{"formula": "orthorhombic ordered YNi4Ga0.5Al0.5", "sg": "Cmmm, No. 65", "case": "neutral Al_Y defect, 36-site supercell, all Δμ = 0 relative to the elemental phases", "xc": "DFT (PBEsol)", "formation energy [eV]": 1.74}
{"formula": "tetragonal HfH2", "case": "neutral N_i defect, supercell size: 24 atoms, chemical potential limit: H-rich", "xc": "DFT (r2SCAN)", "remark": "doubtful", "formation energy [eV]": -0.02}
{"formula": "monoclinic Mo2W5C7", "sg": "Cm, No. 8", "case": "neutral H_i defect, 42-site supercell, all Δμ = 0 relative to the elemental phases", "xc": "r2SCAN+D3(BJ)", "remark": "doubtful: it includes the strain energy of another functional's geometry", "formation energy [eV]": 0.52}
{"formula": "rhombohedral ordered LiTa0.5Nb0.5O3", "sg": "R3, No. 146", "case": "neutral Vac_Li defect (site 2 of 2), 40-site supercell, all Δμ = 0 relative to the elemental phases", "xc": "vdW-DF-C09", "remark": "doubtful: it includes the strain energy of another functional's geometry", "formation energy [eV]": 5.30}
{"formula": "monoclinic ordered GaAs0.6Sb0.4", "sg": "Cm, No. 8", "case": "neutral Vac_Sb defect (site 2 of 2), 30-site supercell, all Δμ = 0 relative to the elemental phases", "xc": "DFT (r2SCAN)", "remark": "doubtful: it includes the strain energy of another functional's geometry", "formation energy [eV]": 2.96}
{"formula": "KZnAs", "sg": "P63/mmc", "case": "neutral As vacancy, 24-atom cell, from the pure elements", "xc": "PET-OMat-S (machine-learned potential)", "formation energy [eV]": 2.75}
{"formula": "rhombohedral ordered In0.75Ga0.25Sb", "sg": "R3m, No. 160", "case": "neutral Vac_In defect (site 1 of 3), 32-site supercell, all Δμ = 0 relative to the elemental phases", "xc": "DFT (r2SCAN)", "formation energy [eV]": 2.66}
{"formula": "Si2GeN4", "sg": "P1", "case": "neutral N vacancy (site 9 of 16), 28-atom cell, from the pure elements", "xc": "WC", "remark": "doubtful: it includes the strain energy of another functional's geometry", "formation energy [eV]": 4.21}
{"formula": "trigonal CoTiSi", "sg": "P31m, No. 157", "case": "neutral Co_Si defect (next to 6 Co and 3 Ti), 27-site supercell, all Δμ = 0 relative to the elemental phases", "xc": "SevenNet-l3i5 (machine-learned potential)", "formation energy [eV]": 1.88}
{"formula": "rhombohedral PtTe", "sg": "R-3m, No. 166", "case": "neutral Vac_Te defect, supercell size: 28 atoms, chemical potential limit: Te-rich", "xc": "PET-OMat-S (machine-learned potential)", "formation energy [eV]": 1.98}
{"formula": "rhombohedral ordered AlP0.5As0.5", "sg": "R3m, No. 160", "case": "neutral Vac_As defect, biaxial ε∥ = +1.2% in (0001) ({111} in cubic indices), 52 atoms/cell, μi from the pure elements", "xc": "DFT (PBE)", "remark": "doubtful: it includes the strain energy of another functional's geometry", "formation energy [eV]": 3.88}
{"formula": "Ga5As4Sb", "sg": "Cm", "case": "neutral As vacancy (site 4 of 4), 30-atom cell, from the pure elements", "xc": "DFT (PBEsol)", "formation energy [eV]": 2.86}
{"formula": "A15 AuZr3", "case": "neutral Au_Zr defect, supercell size: 32 atoms, chemical potential limit: Zr-rich", "xc": "DFT (PBEsol)", "formation energy [eV]": 1.42}
{"formula": "AlSb", "sg": "P3m1", "case": "neutral Sb vacancy, under -0.75% of biaxial strain in the (0001) plane, 36-atom cell, Al-rich", "xc": "DFT (r2SCAN)", "remark": "doubtful: it includes the strain energy of another functional's geometry", "formation energy [eV]": 3.40}
{"formula": "InGaAl2P4", "sg": "R3m", "case": "neutral Ga-on-P antisite (next to 3 Al and 1 Ga), 32-atom cell, from the pure elements", "xc": "SevenNet-l3i5 (machine-learned potential)", "formation energy [eV]": 2.21}
{"formula": "epsilon-Ti2N", "sg": "P42/mnm", "case": "neutral N interstitial, 24-atom cell, Ti-rich", "xc": "DFT (r2SCAN)", "formation energy [eV]": 2.66}
{"formula": "rhombohedral Al2GaScO6", "sg": "R3, No. 146", "case": "neutral Vac_O defect (site 1 of 2), 40-site supercell, all Δμ = 0 relative to the elemental phases", "xc": "DFT (PBEsol)", "formation energy [eV]": 6.41}
{"formula": "hexagonal NbGaC2", "sg": "P63mc, No. 186", "case": "neutral Vac_C defect (next to 1 Ga and 3 Nb), 32-site supercell, all Δμ = 0 relative to the elemental phases", "xc": "DFT (PBE)", "formation energy [eV]": 1.37}
{"formula": "orthorhombic AlCu6Ti", "sg": "Pmm2, No. 25", "case": "neutral Vac_Cu defect (site 1 of 4), 32-site supercell, all Δμ = 0 relative to the elemental phases", "xc": "MACE-MPA-0 (machine-learned potential)", "formation energy [eV]": 1.09}
{"formula": "cubic ordered Ta0.25Nb0.75C", "sg": "Pm-3m, No. 221", "case": "neutral Vac_Nb defect, 32-site supercell, all Δμ = 0 relative to the elemental phases", "xc": "PET-MAD-S 1.6 (machine-learned potential)", "formation energy [eV]": 4.01}
{"formula": "rhombohedral TaTiC2", "sg": "R-3m, No. 166", "case": "neutral Vac_Ti defect, 32-site supercell, all Δμ = 0 relative to the elemental phases", "xc": "DFT (PBE)", "remark": "doubtful: it includes the strain energy of another functional's geometry", "formation energy [eV]": 7.20}
{"formula": "rock-salt HfN", "sg": "Fm-3m, No. 225", "case": "neutral N_i defect, supercell size: 32 atoms, chemical potential limit: Hf-rich", "xc": "SevenNet-l3i5 (machine-learned potential)", "formation energy [eV]": 5.85}
{"formula": "hexagonal Mo3TaS6Te2", "sg": "P-6m2, No. 187", "case": "neutral Vac_Te defect, 36-site supercell, all Δμ = 0 relative to the elemental phases", "xc": "PBE+D3(BJ)", "formation energy [eV]": 1.72}
{"formula": "Sr2Sc2CAs2", "sg": "P-6m2", "case": "neutral Sc vacancy (3-fold site), 28-atom cell, from the pure elements", "xc": "DFT (r2SCAN)", "remark": "doubtful: the cell, or its vacuum, may be too small for this result", "formation energy [eV]": 0.91}